| Compound | Space group | Theory | Remark | Result |
|---|---|---|---|---|
| Pnma BaCl2(001) on Pnma BaSi2O5(100) | - | r²SCAN+rVV10 with HSE06 band edges | - | valence band offset Ev(BaCl₂) − Ev(BaSi₂O₅) 0.0860 eV; conduction band offset Ec(BaCl₂) − Ec(BaSi₂O₅) -0.344 eV |
| I-4 Hg2GeSe4(001) on F-43m GaAs(110), fit 2 | - | r²SCAN+rVV10 with HSE06 band edges | - | valence band offset Ev(Hg₂GeSe₄) − Ev(GaAs) -1.19 eV; conduction band offset Ec(Hg₂GeSe₄) − Ec(GaAs) -1.37 eV |
| AlGeTe3 | P-31m | derived from HSE06 and from an estimate of the branch point (r²SCAN+rVV10) | - | shifted charge neutrality level (CNL) relative to the CBM -0.934 eV |
| Fm3̄m LaBi (100)/F4̄3m ZnSe (110) | - | r²SCAN+rVV10 | - | shortest interfacial contact distance 2.81 angstrom; interface dipole -0.788 eV |
| Ccce AuSn4(001) on I4/mmm Bi2O2Se(112) | - | r²SCAN+rVV10 with HSE06 band edges | this method failed a lab check: a barrier's change between two metals on one substrate | Schottky barrier height for electrons -0.570 eV; Schottky barrier height for holes 1.52 eV |
| Fd3̄m YRh₂ (100)/Cmcm Ca₃VN₃ (100) | - | r²SCAN+rVV10 | this method failed a lab check: work of separation | W_sep 1.98 J m-2 |
| P63mc AlN(10-10) on F-43m BP(100) | - | r²SCAN+rVV10 | - | W_sep 2.39 J m-2; shortest interfacial contact distance 1.41 angstrom; interface dipole -0.800 eV |
| a-Al₀.₇Ta₀.₃O₁.₈ gate dielectric on 4H-SiC | - | dielectric-dependent PBE0 | a learned potential made the glass | calculated gate dielectric bandgap 6.64 eV |